DFT results

According to HSE06@PBE, monoclinic ordered SnS1.5Se0.5 [Cm, No. 8] ((100) in-plane biaxial strain of +0.75%) has a calculated band gap of 1.65 eV.
According to PBE, tetragonal Pr2CrIr5C2 [P4/mbm, No. 127] has a cell volume per atom of 15.3 Å³/atom.
At the SevenNet-0 (machine-learned potential) level, monoclinic ordered Hf0.4Zr0.6O2 [C2/m, No. 12] shows a Voigt–Reuss–Hill shear modulus of 98.10 GPa, a modulus of elasticity (Hill average) of 258.0 GPa, a Poisson's ratio (Voigt–Reuss–Hill average) of 0.315, a longitudinal acoustic velocity (polycrystalline average) of 6.808 km/s, a polycrystalline transverse sound velocity of 3.540 km/s and a Debye temperature (elastic) of 527.4 K.
At the PBE+D3 level, a sheet of SnMgO2 (-1.5% uniaxial strain along a shortest lattice vector) (remark: doubtful) shows an electron affinity (EA) of 0.74 eV.
At the PBEsol level, a sheet of In8Te2Se5S (+3% uniaxial strain in its plane, at right angles to a shortest lattice vector, other dimensions held) shows an IP of 5.81 eV.
According to SevenNet-l3i5 (machine-learned potential), rhombohedral ordered Ge0.2Si0.8C [R3m, No. 160] (remark: without LO-TO splitting) has a maximum zone-center phonon frequency (no LO-TO splitting) of 1264 cm-1.
At the PBE level, cubic SnTe2 [Fd-3m, No. 227] shows a DOS near EF (about ±0.4 eV) of 0.644 states/eV per atom.
According to PET-MAD-S 1.6+D3(BJ) (machine-learned potential), tetragonal BaCaTi2O6 [P4/mmm, No. 123] ((001) in-plane biaxial strain of +0.5%) has a cell volume per atom of 12.0 Å³/atom.